{"formula": "AgNp4O12", "sg": "No. 2", "xc": "r²SCAN", "m_e* [m_0]": 2.90}
{"formula": "ITeZn", "sg": "No. 12", "xc": "r2SCAN+rVV10", "m_e* [m_0]": 0.40}
{"formula": "F6K2Pd", "sg": "No. 164", "xc": "r²SCAN", "m_e* [m_0]": 4.50}
{"formula": "C8H9NO6", "sg": "No. 7", "xc": "r2SCAN+rVV10", "m_e* [m_0]": 5.90}
{"formula": "C23H14O", "sg": "P-1", "xc": "r2SCAN+rVV10", "m_e* [m_0]": 2.70}
{"formula": "BaCl3In", "sg": "No. 11", "xc": "r2SCAN+rVV10", "m_e* [m_0]": 1.90}
{"formula": "Cl6Cs2LiRh", "sg": "No. 164", "xc": "r2SCAN+rVV10", "m_e* [m_0]": 2.50}
{"formula": "Cd2PCl2", "sg": "P21/c", "xc": "r²SCAN", "m_e* [m_0]": 0.60}
{"formula": "Cl4H2KTl", "sg": "No. 97", "xc": "r²SCAN", "m_e* [m_0]": 0.62}
{"formula": "AcCe2Rb3Te6", "sg": "No. 12", "xc": "r2SCAN+rVV10", "m_e* [m_0]": 31.00}
{"formula": "KNaHgS2", "sg": "Cmme", "xc": "r2SCAN+rVV10", "m_e* [m_0]": 0.43}
{"formula": "CaCr2O8P2", "sg": "No. 2", "xc": "r2SCAN+U", "m_e* [m_0]": 34.00}